Computed values

amorphous In-Zn oxide (In:Zn = 2:1), In atom (bonded to 5 O; 2.45 Å from the defect) at an O vacancy (charge 0; the missing O was bonded to 3 In and 1 Zn; nearest metals Zn at 1.8 Å, In at 1.8 Å, In at 2.5 Å, In at 2.7 Å and Zn at 3.8 Å) by HSE06 on r²SCAN geometries (remark: such values missed their lab check, which had only other elements; a learned potential made the glass; the sign means little, as η is near 1) -> C_Q (e²qQ/h) of ¹¹⁵In -297 MHz
amorphous indium gallium oxide with an atomic In:Ga ratio of 2:1, In atom (bonded to 6 O at 2.12 to 2.65 Å), quenched structure 8, no defects by r2SCAN meta-GGA (remark: such values missed their lab check, which had only other elements; a learned potential made the glass) -> C_Q (e²qQ/h) of ¹¹⁵In -250 MHz, asymmetry η_Q of the quadrupole coupling tensor 0.52
amorphous indium zinc oxide with an atomic In:Zn ratio of 5:1, In atom (bonded to 6 O; 2.34 Å from the defect) at an O vacancy (charge +2; the missing O was bonded to 4 In; nearest metals In at 2.3 Å, In at 2.7 Å, In at 2.7 Å, In at 2.8 Å and In at 3.4 Å) by HSE06 on r²SCAN geometries (remark: such values missed their lab check, which had only other elements; a learned potential made the glass) -> C_Q (e²qQ/h) of ¹¹⁵In 174 MHz
In2O3 in the amorphous state, In atom (bonded to 6 O; 2.73 Å from the defect) (the higher in coupling of 2 such) at interstitial H (charge -1; as a hydroxyl; nearest metals In at 2.6 Å, In at 2.7 Å, In at 2.7 Å, In at 2.7 Å and In at 2.9 Å) by LAK on r²SCAN geometries (remark: such values missed their lab check, which had only other elements; a learned potential made the glass; it may ionize in a larger cell; metals trap two of the electrons, and in HSE06 such forms are almost never as stable as charge +1) -> C_Q (e²qQ/h) of ¹¹⁵In 195 MHz